r²SCAN+rVV10 with HSE06 band edges predicts that P42/mmc PtS(112) on Pnma Sr2Si(001) has a barrier height for holes going from PtS to Sr2Si of -0.650 eV and a barrier height for electrons going from Sr2Si to PtS of 0.125 eV.